{"compound": "Rb3BAs2", "space_group": "C2/c", "method": "B3PW91", "calculated band gap [eV]": 2.50}
{"compound": "ScNiAs", "space_group": "F-43m", "method": "r2SCAN", "lattice constant a [Å]": 5.799, "density [g/cm³]": 6.082, "mean distance to the nearest neighbour [Å]": 2.511, "shortest distance from As to its first shell of neighbours [Å]": 2.511, "longest distance from As to its first shell of neighbours [Å]": 2.511}